formula	symmetry	case	theory	remark	result
monoclinic HfO2	-	v_Hf center, net magnetization 0 μB (q = 0), 1 μB (q = -1)	r2SCAN meta-GGA	-	ΔQ (0/-1) 5.37 amu^½ Å; largest atomic displacement between the 0 and -1 charge states 0.75 Å
wurtzite AlN co-doped with Zn (8.33% of cation sites) and Si (8.33% of cation sites)	-	stress-free, Al40Zn4Si4N48 SQS supercell, one configuration	DFT-LDA	the same calculation in r2SCAN+rVV10 missed its lab check	thickness-mode electromechanical coupling coefficient kt² 6.8 %
amorphous InGaZnO4 surface with OH at an areal density of 6.9 nm⁻²	-	surface O atom (bonded to H and Ga, and to Si of the adsorbate; donating an H bond to O; 0.2 Å above the adsorbate-free surface's top heavy atom) beside intact adsorbed trisilylamine, coverage = 0.86/nm2	PBEsol ΔSCF on r2SCAN+rVV10 geometries	its lab check passed, but had no case like this; one small patch, and a learned potential made the glass; the surface is metastable, as it has a lower form; at best metastable, as a reacted form is lower	binding energy E_b of the oxygen 1s level with respect to the vacuum level of the surface without adsorbates (calibrated to one measured line) 536.87 eV; O 1s BE shift from the substrate signal 2.23 eV
zinc-blende GaP	F-43m	v_Ga center, charge -3, atom: P with 3 Ga at 2.31 to 2.32 Å, 2.1 Å from the defect	r2SCAN meta-GGA	-	ground-state partial charge on phosphorus from Bader analysis -0.67 e; Bader charge difference Δq of P (defective minus pristine crystal) 0.13 e
amorphous organosilicate dielectric (SiCOH) containing one -CH3 group per silicon atom (simulated as Si22C22O33H66)	-	reaction Si-O + NH3 → Si-NH2 + H-O of one molecule with one Si-O bond, attack on Si bonded to 3 O and 1 C, cleaving one typical 1.63 Å bond to O that bridges 2 Si at 148°	transition-state theory on r2SCAN+rVV10	not checked against measurements; the glass is a bond-switching model; no tunnelling or back reaction	common logarithm of the preexponential factor A in s⁻¹ (T = 900 °C, zero-point contribution included) 11.3
a-In-Zn-O (cation ratio In:Zn = 1:5)	-	In atom (neighbours O at 2.08, 2.10, 2.14, 2.16 and 2.25 Å; nearest metal In at 3.16 Å; 2.79 Å from the defect) at interstitial H (charge +1; as a hydroxyl; nearest metals Zn at 2.4 Å, In at 2.8 Å, Zn at 2.8 Å, Zn at 2.8 Å and In at 2.9 Å)	r2SCAN meta-GGA	such values missed their lab check, which had only other elements; a learned potential made the glass; includes a lasting rearrangement of the glass	indium-115 quadrupolar coupling C_Q -224 MHz; asymmetry parameter of the nuclear quadrupole interaction 0.30
dissociation of adsorbed NCCN into adsorbed CCN and N on Ru(0001)	-	-	rev-vdW-DF2	-	C-N bond length in the transition state (breaking bond) 1.83 Å; magnitude of the imaginary frequency at the transition state in the rigid-slab approximation 417 cm-1; total net Bader charge of the adsorbed species in the TS geometry -1.22 e; zero-point energy correction to the forward activation energy -0.05 eV
w-AlN	-	Ni_Al center, net magnetization 2 μB (q = -1), 1 μB (q = -2)	HISS	such values missed their lab check	vertical emission energy for radiative capture of an electron by the defect in charge state -1 0.69 eV; vertical photoionization energy for electron emission from charge state -2 2.10 eV; vertical optical emission energy, defect to valence band, charge -2 before capture 4.52 eV; vertical absorption energy for exciting a valence band electron to the defect at charge -1 5.93 eV
Si(OH)2(CH3)(NHSiH3) + H3PO4 → Si(OH)2(CH3)(OP(O)(OH)2) + SiH3(NH2) in water	-	undissociated solutes at 1 mol L⁻¹ in pure water, no explicit solvent molecules	ωB97M-V/SMD//B3LYP-D4	checked against only a few measurements	reaction free energy at 25 °C -37.4 kJ/mol; electronic reaction energy -43.7 kJ/mol
IrAl (CsCl prototype), Σ5 (310)[001] symmetric tilt GB, W on Al site	-	substitutional at an Al site 2.0 Å from the GB plane, one solute per 0.85 nm²	r2SCAN meta-GGA	not checked against measurements	segregation energy from substitutional solution in the IrAl bulk (negative when the solute is bound) -1.98 eV
a-In-Ga-O (cation ratio In:Ga = 3:1)	-	O atom (bonded to 3 In; to 4 In without the defect; 3.55 Å from the defect) at interstitial H (charge -1; as a hydroxyl; nearest metals In at 2.6 Å, In at 2.7 Å, In at 2.8 Å, In at 2.9 Å and In at 3.1 Å)	HSE06 on r2SCAN geometries	such values missed their lab check; a learned potential made the glass; it may ionize in a larger cell; metals trap two of the electrons, and in HSE06 such forms are almost never as stable as charge +1	¹⁷O quadrupolar coupling constant C_Q 4.91 MHz
reaction C2H5* → CH3CH* + H* on Si-terminated ZrSi2(021) (axes c < a < b)	-	-	RPBE//rev-vdW-DF2	not checked against measurements	reaction energy with each species adsorbed separately 0.43 eV